Computed values

A neutral P vacancy (site 1 of 3) in Ga8P3As5 [Cm] (32-atom cell, from the pure elements) was studied in PBEsol+D3(BJ) (remark: doubtful: it includes the strain energy of another functional's geometry), where its E_f equals 3.10 eV.